Relaxed structures from a DFT study of the reaction N2O* → NO* + N* on Ir(111) precovered with 1.9 (Cp) per nm²

They can include metastable forms and reference structures, such as a clean host or a free molecule. Learned potentials proposed many of the starting structures, and made any amorphous part.

A slab (C15H15Ir150), relaxed in rev-vdW-DF2 with the first 100 atoms held:
180
Lattice="13.643 0 0 -6.8215 11.8152 0 0 0 27.5" pbc="T T F"
Ir 1.364 0.788 6
Ir 4.093 0.788 6
Ir 6.821 0.788 6
Ir 9.55 0.788 6
Ir 12.279 0.788 6
Ir 0 3.151 6
Ir 2.729 3.151 6
Ir 5.457 3.151 6
Ir 8.186 3.151 6
Ir 10.914 3.151 6
Ir -1.364 5.514 6
Ir 1.364 5.514 6
Ir 4.093 5.514 6
Ir 6.822 5.514 6
Ir 9.55 5.514 6
Ir -2.729 7.877 6
Ir 0 7.877 6
Ir 2.729 7.877 6
Ir 5.457 7.877 6
Ir 8.186 7.877 6
Ir -4.093 10.24 6
Ir -1.364 10.24 6
Ir 1.364 10.24 6
Ir 4.093 10.24 6
Ir 6.822 10.24 6
Ir 0 0 8.228
Ir 2.729 0 8.228
Ir 5.457 0 8.228
Ir 8.186 0 8.228
Ir 10.914 0 8.228
Ir -1.364 2.363 8.228
Ir 1.364 2.363 8.228
Ir 4.093 2.363 8.228
Ir 6.822 2.363 8.228
Ir 9.55 2.363 8.228
Ir -2.729 4.726 8.228
Ir 0 4.726 8.228
Ir 2.729 4.726 8.228
Ir 5.457 4.726 8.228
Ir 8.186 4.726 8.228
Ir -4.093 7.089 8.228
Ir -1.364 7.089 8.228
Ir 1.364 7.089 8.228
Ir 4.093 7.089 8.228
Ir 6.821 7.089 8.228
Ir -5.457 9.452 8.228
Ir -2.729 9.452 8.228
Ir 0 9.452 8.228
Ir 2.729 9.452 8.228
Ir 5.457 9.452 8.228
Ir 0 1.575 10.456
Ir 2.729 1.575 10.456
Ir 5.457 1.575 10.456
Ir 8.186 1.575 10.456
Ir 10.914 1.575 10.456
Ir -1.364 3.938 10.456
Ir 1.364 3.938 10.456
Ir 4.093 3.938 10.456
Ir 6.822 3.938 10.456
Ir 9.55 3.938 10.456
Ir -2.729 6.301 10.456
Ir 0 6.301 10.456
Ir 2.729 6.301 10.456
Ir 5.457 6.301 10.456
Ir 8.186 6.301 10.456
Ir -4.093 8.665 10.456
Ir -1.364 8.665 10.456
Ir 1.364 8.665 10.456
Ir 4.093 8.665 10.456
Ir 6.821 8.665 10.456
Ir -5.457 11.027 10.456
Ir -2.729 11.027 10.456
Ir 0 11.027 10.456
Ir 2.729 11.027 10.456
Ir 5.457 11.027 10.456
Ir 1.364 0.788 12.684
Ir 4.093 0.788 12.684
Ir 6.821 0.788 12.684
Ir 9.55 0.788 12.684
Ir 12.279 0.788 12.684
Ir 0 3.151 12.684
Ir 2.729 3.151 12.684
Ir 5.457 3.151 12.684
Ir 8.186 3.151 12.684
Ir 10.914 3.151 12.684
Ir -1.364 5.514 12.684
Ir 1.364 5.514 12.684
Ir 4.093 5.514 12.684
Ir 6.822 5.514 12.684
Ir 9.55 5.514 12.684
Ir -2.729 7.877 12.684
Ir 0 7.877 12.684
Ir 2.729 7.877 12.684
Ir 5.457 7.877 12.684
Ir 8.186 7.877 12.684
Ir -4.093 10.24 12.684
Ir -1.364 10.24 12.684
Ir 1.364 10.24 12.684
Ir 4.093 10.24 12.684
Ir 6.822 10.24 12.684
Ir 8.195 0.002 14.899
Ir 10.921 0.015 14.917
Ir 1.361 2.363 14.892
Ir 4.093 2.363 14.893
Ir 6.832 2.359 14.899
Ir 9.553 2.365 14.912
Ir 12.264 2.354 14.909
Ir -0.008 4.741 14.92
Ir 2.726 4.737 14.898
Ir 5.459 4.729 14.892
Ir 8.204 4.726 14.921
Ir 10.907 4.718 14.907
Ir -4.093 7.102 14.908
Ir -1.352 7.083 14.907
Ir 1.361 7.092 14.912
Ir 4.088 7.091 14.898
Ir 6.821 7.106 14.908
Ir -5.456 9.448 14.912
Ir -2.739 9.438 14.919
Ir 0.017 9.445 14.909
Ir 5.466 9.439 14.919
Ir 2.713 9.451 14.918
Ir -4.098 11.807 14.899
Ir -1.362 11.812 14.893
Ir 6.823 11.808 14.898
Ir -1.378 8.68 17.049
Ir 0.022 1.572 17.066
Ir 2.731 1.589 17.081
Ir 5.446 1.574 17.077
Ir 8.155 1.563 17.143
Ir -1.349 3.943 17.054
Ir 1.368 3.897 17.053
Ir 4.099 3.931 17.076
Ir 6.783 3.953 17.053
Ir -2.73 6.303 17.058
Ir 2.754 6.282 17.145
Ir 5.441 6.283 17.069
Ir 8.18 6.285 17.05
Ir 4.105 8.668 17.056
Ir -0.009 11.047 17.07
Ir 2.727 11.016 17.059
Ir 5.447 11.037 17.055
Ir -5.453 11.06 17.142
Ir -2.694 11.053 17.054
Ir 10.931 1.554 17.278
Ir 9.536 3.965 17.271
Ir -0.015 6.279 17.273
Ir -4.064 8.665 17.275
Ir 1.37 8.69 17.277
Ir 6.793 8.659 17.276
C 8.658 1.856 19.193
C 2.248 6.573 19.193
C -5.454 10.482 19.192
C 10.037 1.283 19.276
C 11.004 2.347 19.317
C 8.853 3.337 19.271
C 10.259 3.638 19.315
C 0.869 5.999 19.272
C -0.097 7.064 19.316
C 2.052 8.054 19.275
C -4.703 8.207 19.317
C 7.449 8.201 19.315
C 0.646 8.356 19.316
C -4.267 9.576 19.273
C 7.005 9.569 19.273
H 10.217 0.285 19.678
H 8.078 3.992 19.672
H 0.693 4.999 19.671
H 2.825 8.711 19.677
H -3.313 9.925 19.672
H 6.05 9.909 19.677
H 7.881 1.413 19.828
H 11.998 2.259 19.757
H 10.682 4.54 19.76
H 3.022 6.123 19.827
H -1.089 6.977 19.761
H -4.131 7.393 19.763
H 6.878 7.383 19.756
H 0.224 9.26 19.757
H -5.453 11.376 19.827
